[r2SCAN+SOC] PtRu (space group P4/nmm, tetragonal), neutral missing Ru atom, supercell of 36 atoms: mean density of states in a window of roughly ±0.4 eV centred on E_F = 0.975 states/eV per atom